At the r2SCAN meta-GGA level, the Al–Al solute pair (both atoms on Cu lattice sites) in Cu in Fm-3m, no. 225 (separated by 2.70 Å, their lattice sites by 2.53 Å, 4 host atoms adjacent to both, 108-site supercell) shows a change in total relaxation volume on association of the two defects of 0.3 Å^3, a largest shift in position of any host atom of 0.05 Å, a q_Bader(Al) of 1.67 e, a shortest Al-Cu interatomic distance of 2.48 Å and a distance of the aluminum atom from its nominal lattice position of 0.09 Å.